DFT results

| Crystal | System | Functional | Remark | a lattice parameter [angstrom] | Unit-cell dimension along the b axis [angstrom] | Lattice parameter c [angstrom] |
|---|---|---|---|---|---|---|
| polar orthorhombic (Pca21) Hf0.5Zr0.5O2 with Nb on 12.5% of the cation sites and compensating vacancies on 3.12% of the cation sites | stress-free, one quasi-random Zr14Hf13Nb4O64 cell | HSE06 | not checked against measurements | 5.263 | 5.021 | 5.065 |